DFT results

Within DFT-r2SCAN, C2 Co1 Pu1 [Amm2] is found to have a site magnetic moment (max.) of 4.48 μB, a net magnetization of 0.00 T, an absolute DOS spin polarization at EF of 0.0 % and an E(lowest non-FM order) − E(FM) of -44 meV per magnetic atom.
CrO2 [Pnma] was studied in DFT-r2SCAN, where its site magnetic moment (max.) equals 1.80 μB, its net magnetization equals 0.75 T, its absolute DOS spin polarization at EF equals 100 % and its E(lowest non-FM order) − E(FM) equals 54 meV per magnetic atom. In experiments on CrO2 (P42/mnm), the saturation magnetisation is 0.647 T (298 K).
Within r2SCAN+U, Fe1 O4 Rb3 [Fmm2] is found to have a site magnetic moment (max.) of 2.32 μB, a net magnetization of 0.00 T and an E(lowest non-FM order) − E(FM) of -4 meV per magnetic atom.
Cs2KMoF6 [Fm-3m] was studied in DFT-r2SCAN (remark: the magnetic order is undecided), where its site magnetic moment (max.) equals 1.71 μB, its net magnetization equals 0.00 T and its E(lowest non-FM order) − E(FM) equals 0.0 meV per magnetic atom.
Within DFT-r2SCAN, Cl3 Hf1 Rb1 [P63/mmc] is found to have a site magnetic moment (max.) of 0.34 μB, a net magnetization of 0.00 T, an absolute DOS spin polarization at EF of 0.0 % and an E(lowest non-FM order) − E(FM) of -33 meV per magnetic atom.
ZnNiCr4S8 [F-43m] was studied in DFT-r2SCAN, where its site magnetic moment (max.) equals 2.73 μB, its net magnetization equals 0.48 T and its E(lowest non-FM order) − E(FM) equals -61 meV per magnetic atom.
Within DFT-r2SCAN, Sc16Ge7Si6 [P2/m] (remark: the magnetic order is undecided) is found to have a site magnetic moment (max.) of 0.26 μB, a net magnetization of 0.08 T and an absolute DOS spin polarization at EF of 1 %.
Ni1 O2 Zn1 [P4/mmm] was studied in DFT-r2SCAN, where its site magnetic moment (max.) equals 1.58 μB, its net magnetization equals 0.00 T and its E(lowest non-FM order) − E(FM) equals -172 meV per magnetic atom.
Within r2SCAN+U, B1 Fe1 O4 Sr1 [P63] is found to have a site magnetic moment (max.) of 3.72 μB, a net magnetization of 0.00 T and an E(lowest non-FM order) − E(FM) of -12 meV per magnetic atom.
Cr1 F6 Hg2 Mo1 [I4/mmm] was studied in DFT-PBE, where its site magnetic moment (max.) equals 2.91 μB, its net magnetization equals 0.00 T and its absolute DOS spin polarization at EF equals 0.0 %.
Within DFT-r2SCAN, Al1 As2 Mn1 Na1 [I-4m2] is found to have a site magnetic moment (max.) of 3.85 μB, a net magnetization of 0.00 T and an E(lowest non-FM order) − E(FM) of -262.8 meV per magnetic atom.
Within DFT-r2SCAN, Cr1 F4 Na1 [P21/c] is found to have a site magnetic moment (max.) of 2.34 μB, a net magnetization of 0.00 T and an E(lowest non-FM order) − E(FM) of -5 meV per magnetic atom.
NaMnF3 (sodium manganese trifluoride) [R3] was studied in DFT-r2SCAN, where its site magnetic moment (max.) equals 4.24 μB, its net magnetization equals 0.66 T and its E(lowest non-FM order) − E(FM) equals -9.4 meV per magnetic atom.
Within DFT-PBE, Au1 Gd1 Pb1 [F-43m] is found to have a site magnetic moment (max.) of 6.95 μB, a net magnetization of 0.00 T, an absolute DOS spin polarization at EF of 0.0 % and an E(lowest non-FM order) − E(FM) of -5 meV per magnetic atom.
Within DFT-r2SCAN, Gd1 Ni1 P1 [P63/mmc] is found to have a site magnetic moment (max.) of 7.12 μB, a net magnetization of 1.64 T, an absolute DOS spin polarization at EF of 39 % and an E(lowest non-FM order) − E(FM) of 39 meV per magnetic atom.
Co1 La2 O4 [Ibam] was studied in r2SCAN+U (remark: the magnetic order is undecided), where its site magnetic moment (max.) equals 2.49 μB, its net magnetization equals 0.26 T and its E(lowest non-FM order) − E(FM) equals 0.0 meV per magnetic atom. As measured, Co1 La2 O4 (phase not stated) has an ordered moment of 2.9 μB (single crystal, for Co, same in both magnetic phases, not corrected for zero-point reduction, neutron diffraction).
LiReF5 [P-1] was studied in DFT-r2SCAN, where its site magnetic moment (max.) equals 0.84 μB, its net magnetization equals 0.00 T and its E(lowest non-FM order) − E(FM) equals -84 meV per magnetic atom.
Cl6 Mn1 Re1 [C2] was studied in r2SCAN+U, where its site magnetic moment (max.) equals 4.48 μB, its net magnetization equals 0.00 T and its E(lowest non-FM order) − E(FM) equals -11.5 meV per magnetic atom.
Co5 O8 [R-3m] was studied in r2SCAN+U, where its site magnetic moment (max.) equals 2.36 μB, its net magnetization equals 0.00 T and its E(lowest non-FM order) − E(FM) equals -25 meV per magnetic atom.
Co2 Ga4 Ge3 Th3 [Cmmm] was studied in DFT-r2SCAN (remark: the magnetic order is undecided), where its site magnetic moment (max.) equals 0.21 μB, its net magnetization equals 0.02 T, its absolute DOS spin polarization at EF equals 1 % and its E(lowest non-FM order) − E(FM) equals 0.5 meV per magnetic atom.
NaFePdF6 [R3] was studied in r2SCAN+rVV10, where its site magnetic moment (max.) equals 3.93 μB, its net magnetization equals 0.29 T and its E(lowest non-FM order) − E(FM) equals 62 meV per magnetic atom.
F3 Fe2 Li2 O8 S2 [P1] was studied in r2SCAN+U (remark: the magnetic order is undecided), where its site magnetic moment (max.) equals 4.03 μB, its net magnetization equals 0.05 T and its E(lowest non-FM order) − E(FM) equals -19 meV per magnetic atom.
rhombohedral bismuth ferrite [R3c] was studied in DFT-r2SCAN, where its site magnetic moment (max.) equals 3.75 μB, its net magnetization equals 0.00 T and its E(lowest non-FM order) − E(FM) equals -280.2 meV per magnetic atom. When it is measured, the ordered moment is 3.8 μB (for Fe, approximate). When BiFeO3 (R3c) is measured, the saturation magnetisation is 0.01488 T (film, 298 K, weak ferromagnetism, maximum field 2387 kA/m).
As4 Ba4 Co1 Zn1 [P-1] was studied in DFT-r2SCAN, where its site magnetic moment (max.) equals 2.09 μB and its net magnetization equals 0.00 T.